DFT results

Within GGA-PBEsol, the band of the Si-H stretch of SiH3 bonded to Si (the lower in wavenumber of 2 such; 2 modes per cell) at the reacting site after the step SiH3CH3(g) → SiH3* + CH3* (at two bonded surface atoms (bare Si and bare Si)) on otherwise H-saturated Si(110) surface (slab model with a cell area of 1.3 nm²) (remark: the product may have lower forms) is found to have an intensity-weighted band center in the harmonic approximation of 2127 cm⁻¹.

Within ωB97X-D3(BJ), the product complex of the gas-phase protolysis Sc(N(CH₃)₂)3 + HI → Sc(N(CH₃)₂)2I + HN(CH₃)₂ (calculated as a singlet) is found to have a separation of the hydrogen and nitrogen atoms between which the reaction forms a bond of 1.02 Å and a H-N MBO (bond formed on reaction) of 0.94.